When Co4Pd4SnGe3 (Amm2) is calculated with r²SCAN, the E_form is -0.2 eV atom⁻¹.
We ran r²SCAN on hexagonal Ti3Se4 (titanium selenide) (P63/m) and found that its E_form is -1.4 eV atom⁻¹.
When rhombohedral BrClGd (R3m) is calculated with r2SCAN+rVV10, the E_form is -2.2 eV atom⁻¹.
We ran r²SCAN on orthorhombic SrZr2VN5 (strontium zirconium vanadium nitride) (Pnma) and found that its E_form is -1.6 eV atom⁻¹.
When monoclinic PdCrSe3 (palladium chromium selenide) (Pm) is calculated with r2SCAN+rVV10, the E_form is -0.5 eV atom⁻¹.
We ran r2SCAN+rVV10 on tetragonal ordered InAs0.8P0.2 (P-4m2) and found that its E_form is -0.4 eV atom⁻¹.
We ran HSE on tetragonal BaSrTc2O6 (barium strontium technetium oxide) (I4/mmm) and found that its E_form is -2.3 eV atom⁻¹.
We ran GGA-PBEsol on cubic V3Mn3C (vanadium manganese carbide) (Fd-3m) and found that its E_form is -0.3 eV atom⁻¹.
When Pd5CuTe (P4/mmm) is calculated with r²SCAN, the E_form is -0.2 eV atom⁻¹.
When orthorhombic ScSi (scandium silicide) (Cmcm) is calculated with r²SCAN, the E_form is -0.8 eV atom⁻¹.
When monoclinic Li6O4 (C2/m) is calculated with r²SCAN, the E_form is -1.8 eV atom⁻¹.
We ran r²SCAN on In2RuO6 (P42/mnm) and found that its E_form is -1.3 eV atom⁻¹.
We ran GGA-PBEsol on monoclinic FeCo3Rh4Si4 (iron cobalt rhodium silicide) (Pm) and found that its E_form is -0.6 eV atom⁻¹.
When orthorhombic Zn3WO6 (zinc tungsten oxide) (Pna21) is calculated with r²SCAN, the E_form is -1.9 eV atom⁻¹.
When orthorhombic HgK3N5O11 (Pnma) is calculated with r2SCAN+rVV10, the E_form is -0.8 eV atom⁻¹.
When tetragonal Ti2C (titanium carbide) (P42/nnm) (spin-paired calculation) is calculated with r²SCAN, the E_form is -0.1 eV atom⁻¹.
We ran r²SCAN on monoclinic Ca2O4Si (C2/m) and found that its E_form is -3.1 eV atom⁻¹. When Ca2O4Si (phase not stated) is measured, the formation enthalpy is -538.5 kcal/mol (298 K).
When orthorhombic TlBaF5 (thallium barium fluoride) (Pnma) is calculated with r2SCAN+rVV10, the E_form is -3.0 eV atom⁻¹.
We ran r²SCAN on orthorhombic Ti4GaN2 (titanium gallium nitride) (Cmcm) and found that its E_form is -1.4 eV atom⁻¹.
We ran r²SCAN on hexagonal Pt-Cu-In compound Pt3CuIn2 (P6/mmm) and found that its E_form is -0.3 eV atom⁻¹.
We ran r²SCAN on triclinic B2Cu3Si3 (P-1) and found that its E_form is 0.1 eV atom⁻¹.
We ran r²SCAN on ZrMo2O6 (P21/c) and found that its E_form is -2.6 eV atom⁻¹.
We ran r²SCAN on orthorhombic Mo3N4 (molybdenum nitride) (Cmcm) and found that its E_form is -0.5 eV atom⁻¹.
When BaV3NS4 (P21/c) is calculated with r²SCAN, the E_form is -1.5 eV atom⁻¹.
When CsZnBi (Cmcm) is calculated with r²SCAN, the E_form is -0.3 eV atom⁻¹.
We ran r2SCAN+U on Mn2Sb2O7 (Fd-3m) and found that its E_form is -1.8 eV atom⁻¹.
When orthorhombic Ba-Pd-In compound BaPdIn4 (Cmcm) is calculated with r²SCAN, the E_form is -0.6 eV atom⁻¹.
When triclinic YCoGaTe5 (yttrium cobalt gallium telluride) (P1) is calculated with r2SCAN+rVV10, the E_form is -0.6 eV atom⁻¹.
We ran r2SCAN+U on monoclinic CuMgFeO3 (copper magnesium iron oxide) (P2/m) and found that its E_form is -1.9 eV atom⁻¹.
We ran r²SCAN on rhombohedral V2Mn2C3 (vanadium manganese carbide) (R-3m) and found that its E_form is -0.3 eV atom⁻¹.
We ran r²SCAN on orthorhombic Tl2Sn2TaO5 (thallium tin tantalum oxide) (Cmmm) and found that its E_form is -1.6 eV atom⁻¹.
We ran r2SCAN+rVV10 on trigonal F4Mo3O4 (P3m1) and found that its E_form is -2.3 eV atom⁻¹.